When the initial uptake of tetrakis(tert-butoxo)hafnium after the inhibitor acetylacetone (enol) (100 Pa; a full layer wherever it stays) on clean Cu(111) vs. a-Si₃N₄ bearing 4.3 NH₂/nm² and 4.3 NH/nm² (precursor pressure at the surface 10 Pa) is calculated with transition-state theory on optB88-vdW//r2SCAN+rVV10 (no better than guessing on published processes) (remark: r2SCAN+rVV10 missed its lab check on sticking probabilities; first steps on ideal surfaces, not a film's selectivity; one patch of a glass that a learned potential made; the limits are for a further step that takes 1 s or no time; the slab has a lower form; this approach missed its lab check on selectivity; uptake on Cu(111) may be too high), the log10 uptake-rate ratio, Cu(111) over Si₃N₄, at 150 °C (lower bound) is 80.4, the log10 uptake-rate ratio, Cu(111) over Si₃N₄, at 250 °C (lower bound) is 63.5, the log10 uptake-rate ratio, Cu(111) over Si₃N₄, at 350 °C (lower bound) is 51.9, the upper bound on log10 of the uptake-rate ratio, Cu(111) to Si₃N₄, at 150 °C is 90.8, the upper bound on log10 of the uptake-rate ratio, Cu(111) to Si₃N₄, at 250 °C is 74.9 and the upper bound on log10 of the uptake-rate ratio, Cu(111) to Si₃N₄, at 350 °C is 63.4.